Computed values

Compound, Case, Theory, Remark, Result
ZnSe (F-43m) with Cl on 1.56% of the Se sites (3.4×10²⁰ cm⁻³), "periodic array of neutral dopants, at the undoped r2SCAN lattice, no spin-orbit coupling", TASK on r2SCAN geometries, not checked against measurements, "dopant scattering potential for electrons (rms matrix element times cell volume, between states 0.48 Å⁻¹ apart and 0.94 eV from the band edge) 99 eV Å³"
ZnTe (F-43m) with I on 6.25% of the Te sites (1.1×10²¹ cm⁻³), "periodic array of neutral dopants, at the undoped r2SCAN+rVV10 lattice, no spin-orbit coupling", TASK on r2SCAN geometries, not checked against measurements, "dopant scattering potential for electrons (rms matrix element times cell volume, between states 1.03 Å⁻¹ apart and 0.39 eV from the band edge) 25 eV Å³"
InGaZnO4 (space group R3m) with 1% F substitution on the O sublattice (4.9×10²⁰ cm⁻³), "Ga and Zn in separate layers, periodic neutral dopants, site beside 1 Ga and 3 Zn, undoped r2SCAN lattice, site symmetry 3m, no SOC", LAK on r2SCAN geometries, "not checked against measurements; another form is close in energy, and other methods may prefer it", "dopant scattering potential for electrons (rms matrix element times cell volume, between states 0.50 Å⁻¹ apart and 0.80 eV from the band edge) 56 eV Å³"
AlP (F-43m) with Te replacing 1.56% of the P atoms (3.8×10²⁰ cm⁻³), "neutral dopants arranged periodically, fixed undoped r2SCAN cell, without spin-orbit interaction", LAK on r2SCAN geometries, not checked against measurements, "dopant scattering potential for electrons (rms matrix element times cell volume, between states 1.15 Å⁻¹ apart and 0.00 eV from the band edge) 110 eV Å³"
InAlP2 (P-4m2) with 3.12% Te substitution for P (6.8×10²⁰ cm⁻³), "chemically ordered alloy, periodic neutral impurities, r2SCAN lattice of the undoped host, spin-orbit coupling neglected", LAK on r2SCAN geometries, not checked against measurements, "dopant scattering potential for electrons (rms matrix element times cell volume, between states 1.11 Å⁻¹ apart and 0.14 eV from the band edge) 89 eV Å³"
BP (F-43m) with C on 3.12% of the B sites (1.3×10²¹ cm⁻³), "periodic array of neutral dopants, at the undoped r2SCAN lattice, no spin-orbit coupling", TASK on r2SCAN geometries, not checked against measurements, "dopant scattering potential for electrons (rms matrix element times cell volume, between states 0.69 Å⁻¹ apart and 0.04 eV from the band edge) 57 eV Å³"
cubic ZnS (F-43m) with Al on 6.25% of the Zn sites (1.6×10²¹ cm⁻³), "periodic array of neutral dopants, at the undoped r2SCAN lattice, no spin-orbit coupling", LAK on r2SCAN geometries, not checked against measurements, "dopant scattering potential for electrons (rms matrix element times cell volume, between states 1.17 Å⁻¹ apart and 1.21 eV from the band edge) 3 eV Å³"
β-Ga2O3 (C2/m) with I on 5.56% of the O sites (3.2×10²¹ cm⁻³), "periodic array of neutral dopants, site beside 3 Ga (1 of them tetrahedral), at the undoped r2SCAN lattice, no spin-orbit coupling", TASK on r2SCAN geometries, not checked against measurements, "dopant scattering potential for electrons (rms matrix element times cell volume, between states 0.87 Å⁻¹ apart and 1.74 eV from the band edge) 86 eV Å³"
Zn2SnO4 (P4122) with Hf on 12.5% of the Sn sites (1.5×10²¹ cm⁻³), "periodic array of neutral dopants, at the undoped r2SCAN lattice, no spin-orbit coupling", HSE06 on r2SCAN geometries, not checked against measurements, "dopant scattering potential for electrons (rms matrix element times cell volume, between states 0.81 Å⁻¹ apart and 1.69 eV from the band edge) 46 eV Å³"
"S-doped BAs (F-43m, 3.12% of As sites substituted, 1.1×10²¹ cm⁻³)", "neutral dopants arranged periodically, fixed undoped r2SCAN cell, without spin-orbit interaction", r2SCAN, not checked against measurements, "dopant scattering potential for electrons (rms matrix element times cell volume, between states 0.66 Å⁻¹ apart and 0.01 eV from the band edge) 16 eV Å³"
InSb (F-43m) with Si replacing 6.25% of the In atoms (9.0×10²⁰ cm⁻³), "ordered neutral dopants, r2SCAN+rVV10 lattice parameters of the pristine host, spin-orbit coupling neglected", TASK on r2SCAN geometries, not checked against measurements, "dopant scattering potential for electrons (rms matrix element times cell volume, between states 0.96 Å⁻¹ apart and 0.72 eV from the band edge) 67 eV Å³"
InAs (F-43m) with P replacing 3.12% of the As atoms (5.6×10²⁰ cm⁻³), "ordered neutral dopants, r2SCAN+rVV10 lattice parameters of the pristine host, spin-orbit coupling neglected", r2SCAN, not checked against measurements, "dopant scattering potential for electrons (rms matrix element times cell volume, between states 0.90 Å⁻¹ apart and 1.27 eV from the band edge) 18 eV Å³"
"substitutionally F-doped MgZnO2 (Pmc21), F_O on 1.56% of the O sites, 6.6×10²⁰ cm⁻³", "ordered alloy, periodic array of neutral dopants, site beside 2 Mg and 2 Zn, at the undoped r2SCAN lattice, site symmetry m, no spin-orbit coupling", TASK on r2SCAN geometries, "not checked against measurements; another form is close in energy, and other methods may prefer it", "dopant scattering potential for electrons (rms matrix element times cell volume, between states 0.56 Å⁻¹ apart and 0.78 eV from the band edge) 110 eV Å³"
"F-substituted α-Ga2O3 (R-3c) ([F] = 1.3×10²¹ cm⁻³, 2.08% of O sites)", "neutral dopants arranged periodically, fixed undoped r2SCAN cell, without spin-orbit interaction", HSE06 on r2SCAN geometries, not checked against measurements, "dopant scattering potential for electrons (rms matrix element times cell volume, between states 0.70 Å⁻¹ apart and 1.31 eV from the band edge) 35 eV Å³"
cubic SrTiO3 (Pm-3m) doped with H on 4.17% of the O sites (2.1×10²¹ cm⁻³), "neutral dopants arranged periodically, fixed undoped r2SCAN cell, without spin-orbit interaction", HSE06 on r2SCAN geometries, not checked against measurements, "dopant scattering potential for electrons (rms matrix element times cell volume, between states 0.80 Å⁻¹ apart and 0.09 eV from the band edge) 5 eV Å³"
2H-stacked MoTe2 (P63/mmc) in which osmium substitutes for 4.17% of the molybdenum atoms (impurity density 5.4×10²⁰ cm⁻³), "no SOC, bulk layered, periodic neutral dopants at the undoped r2SCAN+rVV10 lattice constants, mm2 site", HSE06 on r2SCAN+rVV10 geometries, not checked against measurements, "dopant scattering potential for electrons (rms matrix element times cell volume, between states 0.59 Å⁻¹ apart and 0.02 eV from the band edge) 79 eV Å³"
cubic BN (F-43m) doped with S on 3.12% of the N sites (2.7×10²¹ cm⁻³), "neutral dopants arranged periodically, fixed undoped r2SCAN cell, without spin-orbit interaction", HSE06 on r2SCAN geometries, not checked against measurements, "dopant scattering potential for electrons (rms matrix element times cell volume, between states 1.74 Å⁻¹ apart and 0.00 eV from the band edge) 13 eV Å³"
"In-doped GaN (P63mc, 2.78% of Ga sites substituted, 1.2×10²¹ cm⁻³)", "neutral dopants arranged periodically, fixed undoped r2SCAN cell, without spin-orbit interaction", r2SCAN, not checked against measurements, "dopant scattering potential for electrons (rms matrix element times cell volume, between states 0.61 Å⁻¹ apart and 1.21 eV from the band edge) 38 eV Å³"
SnO2 (P42/mnm) with I on 3.12% of the O sites (1.7×10²¹ cm⁻³), "periodic array of neutral dopants, at the undoped r2SCAN lattice, site symmetry m, no spin-orbit coupling", LAK on r2SCAN geometries, "not checked against measurements; the host is distorted throughout the cell; another form is close in energy, and other methods may prefer it", "dopant scattering potential for electrons (rms matrix element times cell volume, between states 0.82 Å⁻¹ apart and 1.90 eV from the band edge) 37 eV Å³"
ZnSe (F-43m) with Br replacing 1.56% of the Se atoms (3.4×10²⁰ cm⁻³), "neutral dopants arranged periodically, fixed undoped r2SCAN cell, without spin-orbit interaction", TASK on r2SCAN geometries, not checked against measurements, "dopant scattering potential for electrons (rms matrix element times cell volume, between states 0.48 Å⁻¹ apart and 0.94 eV from the band edge) 70 eV Å³"
cubic SrTiO3 (Pm-3m) with Zr on 12.5% of the Ti sites (2.1×10²¹ cm⁻³), "periodic array of neutral dopants, at the undoped r2SCAN lattice, no spin-orbit coupling", TASK on r2SCAN geometries, not checked against measurements; forms that distort the whole host were lower, "dopant scattering potential for electrons (rms matrix element times cell volume, between states 0.80 Å⁻¹ apart and 0.09 eV from the band edge) 80 eV Å³"
2H polytype of MoSe2 (P63/mmc) with tellurium replacing 6.25% of the selenium (2.0×10²¹ dopant atoms per cm³), "layered bulk, neutral dopants in a periodic supercell, undoped r2SCAN+rVV10 lattice parameters, without SOC", r2SCAN on r2SCAN+rVV10 geometries, not checked against measurements, "dopant scattering potential for electrons (rms matrix element times cell volume, between states 1.10 Å⁻¹ apart and 0.03 eV from the band edge) 11 eV Å³"
Si-doped diamond (Fd-3m) with [Si] = 1.4×10²¹ cm⁻³ (0.781 at.% on C sites), "neutral dopants arranged periodically, fixed undoped r2SCAN cell, without spin-orbit interaction", LAK on r2SCAN geometries, not checked against measurements, "dopant scattering potential for electrons (rms matrix element times cell volume, between states 0.88 Å⁻¹ apart and 0.00 eV from the band edge) 24 eV Å³"